DFT results

Compound; Case; Method; Remark; Result
slab model of the orthorhombic Pca21 HfO2 (110) surface (free-standing, 8 cation layers); polar axis c, at +1.5% biaxial strain, bare; r2SCAN+rVV10; not checked against measurements; "layer-averaged bond length for cation layer 1 (layer 1 outermost, both faces averaged) 2.066 angstrom; layer-averaged bond length for cation layer 2 (layer 1 outermost, both faces averaged) 2.137 angstrom; layer-averaged bond length for cation layer 3 (layer 1 outermost, both faces averaged) 2.136 angstrom; layer-averaged bond length for cation layer 4 (layer 1 outermost, both faces averaged) 2.142 angstrom"
freestanding ZrO2 membrane with (111) faces and 3 cation layers, derived from the monoclinic P21/c polymorph; with 4 H2O taken up on each face per 49 Å² cell; r2SCAN+rVV10; not checked against measurements; "layer-averaged bond length for cation layer 1 (layer 1 outermost, both faces averaged) 2.143 angstrom; layer-averaged bond length for cation layer 2 (layer 1 outermost, both faces averaged) 2.138 angstrom"
freestanding Hf0.5Zr0.5O2 membrane with (011) faces and 5 cation layers, derived from the monoclinic P21/c polymorph; Hf and Zr in alternate planes, bare; r2SCAN+rVV10; not checked against measurements; "layer-averaged bond length for cation layer 1 (layer 1 at the face with the higher vacuum level) 2.056 angstrom; layer-averaged bond length for cation layer 2 (layer 1 at the face with the higher vacuum level) 2.118 angstrom; layer-averaged bond length for cation layer 3 (layer 1 at the face with the higher vacuum level) 2.132 angstrom; layer-averaged bond length for cation layer 4 (layer 1 at the face with the higher vacuum level) 2.132 angstrom; layer-averaged bond length for cation layer 5 (layer 1 at the face with the higher vacuum level) 2.070 angstrom"